| Compound | Symmetry | Method | Formation energy from the elements [eV/atom] |
|---|---|---|---|
| TiSnO4 | P2/c | PBEsol | -2.41 |
| NaScTe2 | R-3m | r2SCAN+rVV10 | -1.41 |
| BeNi2Si2 | No. 164 | PBEsol | -0.54 |
| PdHgPb | F-43m | r2SCAN | -0.17 |
| La3H7 | P-3m1 | r2SCAN+rVV10 | -0.74 |
| Nb2MgCa3O9 | No. 158 | r2SCAN | -3.19 |
| Bi4Y3Sr | No. 221 | r2SCAN | -1.02 |
| CdPtO3 | Cmcm | r2SCAN | -0.90 |
| RhYSr3O6 | No. 167 | r2SCAN | -2.82 |
| ThRuSn | Pnma | r2SCAN | -0.59 |
| ZrTeI | No. 156 | vdW-DF3-opt2 | -0.87 |
| Li2MnBr6 | P-31m | r2SCAN+U | -1.02 |
| LaSb2O4Cl | No. 123 | r2SCAN | -2.12 |
| Pt3CdO6 | No. 65 | HSE06 | -0.70 |
| PbLi3F6 | No. 146 | rev-vdW-DF2 | -2.64 |
| VSi | P213 | r2SCAN | -0.45 |